Computed values

crystal; space group; system; theory; remark; result; experimental value
cubic Ta; #229; -; DFT (PBE); -; "average DOS within approximately ±0.2 eV of the Fermi level 1.303 states/eV per atom; ⟨vF⟩ 6.119 10⁵ m/s"; -
orthorhombic Ni2GaAs; #26; (001) in-plane biaxial strain of -2%; RPBE; -; average DOS within approximately ±0.2 eV of the Fermi level 0.332 states/eV per atom; -
GdNi5; P6/mmm; +1.5% uniaxial strain along [11-20]; DFT (PBEsol); -; "average DOS within approximately ±0.2 eV of the Fermi level 1.122 states/eV per atom; degree of spin polarisation around EF -12.22 %; highest spin moment of any atom 6.869 Bohr magnetons; strain energy 1.717 meV atom⁻¹; uniaxial stress σ (positive in tension) 2.699 GPa"; -
WTeS6; P4/mmm; -; DFT (r2SCAN); -; average DOS within approximately ±0.2 eV of the Fermi level 0.681 states/eV per atom; -
Li3Ag; Fm-3m; +2.4% biaxial strain in the (001) plane; BLYP; -; "average DOS within approximately ±0.2 eV of the Fermi level 0.371 states/eV per atom; ⟨vF⟩ 7.687 10⁵ m/s; strain energy 1.012 meV atom⁻¹; average in-plane normal stress (+ tensile, − compressive) 0.391 GPa"; -
tetragonal HfTiN2; #123; -; MS2; -; "average DOS within approximately ±0.2 eV of the Fermi level 0.391 states/eV per atom; ⟨vF⟩ 7.721 10⁵ m/s"; -
hexagonal ReSSe; #186; -; rev-vdW-DF2; -; average DOS within approximately ±0.2 eV of the Fermi level 0.725 states/eV per atom; -
tetragonal CdSnS2; #99; pressurized to 2 GPa; DFT (LDA); doubtful; average DOS within approximately ±0.2 eV of the Fermi level 0.254 states/eV per atom; -
rhombohedral TaTiC2; #166; -2.4% uniaxial deformation along [1-100]; DFT (PBE); -; "average DOS within approximately ±0.2 eV of the Fermi level 0.301 states/eV per atom; ⟨vF⟩ 6.639 10⁵ m/s; strain energy 9.814 meV atom⁻¹; uniaxial stress σ (positive in tension) -12.38 GPa"; -
WC-type TaN; -; -; DFT (PBE); -; "average DOS within approximately ±0.2 eV of the Fermi level 0.035 states/eV per atom; GH 239.7 GPa; aggregate Young's modulus Y (VRH) 582.1 GPa; single-crystal elastic constant C11 634.3 GPa; single-crystal elastic constant C12 203.4 GPa; single-crystal elastic constant C13 144.8 GPa"; TaN (hexagonal): Young's modulus = 590 GPa
tetragonal Pb4C3Ge; #115; -; DFT (PBE); doubtful; average DOS within approximately ±0.2 eV of the Fermi level 0.169 states/eV per atom; -
AlCoPtNi; Pmmm; -; WC; -; "average DOS within approximately ±0.2 eV of the Fermi level 1.028 states/eV per atom; ⟨vF⟩ 2.362 10⁵ m/s; degree of spin polarisation around EF -56.56 %; highest spin moment of any atom 1.233 Bohr magnetons"; -